{"compound": "molybdenum hemicarbide", "space_group": "Pbcn", "system": "Mn impurity, Δμ_i ≤ 0 and vacancy E_f ≥ 0 as the only bounds on the rich limits, no limits from other compounds", "method": "PBEsol on r2SCAN geometries", "remark": "the same calculation in r2SCAN missed its lab check; this route is in doubt", "activation energy for Mo-vacancy-mediated diffusion at equilibrium under Mo-rich conditions, referenced to the most stable site [eV]": 5.51, "equilibrium activation energy for diffusion by the Mo vacancy mechanism, relative to its most stable site (C-rich limit) [eV]": 5.21}
{"compound": "Mo3Al", "space_group": "Pm-3n", "system": "Cu impurity, Δμ_i ≤ 0 and vacancy E_f ≥ 0 as the only bounds on the rich limits, no limits from other compounds", "method": "RPBE on r2SCAN geometries", "remark": "the same calculation in r2SCAN missed its lab check; this route is in doubt", "activation energy for Mo-vacancy-mediated diffusion at equilibrium under Mo-rich conditions, referenced to the most stable site [eV]": 6.53, "equilibrium activation energy for diffusion by the Mo vacancy mechanism, relative to its most stable site (Al-rich limit) [eV]": 5.00}
{"compound": "MoP", "space_group": "P-6m2", "system": "dissolved Mn, rich limits set by the pure elements or spontaneous vacancies, ignoring other compounds", "method": "PBEsol on r2SCAN geometries", "remark": "the same calculation in r2SCAN missed its lab check", "activation energy for Mo-vacancy-mediated diffusion at equilibrium under Mo-rich conditions, referenced to the most stable site [eV]": 6.27, "equilibrium activation energy for diffusion by the Mo vacancy mechanism, relative to its most stable site (P-rich limit) [eV]": 4.75}